First-principles data

compound & symmetry & system & theory & DOS within ~0.4 eV of E$_F$ [states/eV per atom] & spin polarization near E$_F$ [%] & net spin magnetic moment per cell [μ_B] & maximum local spin moment [μ_B] \\
\hline
manganese diboride & P6/mmm & neutral H interstitial defect, 24-atom host supercell & PBE & 0.302 & 5.50 & 0.161 & 2.223 \\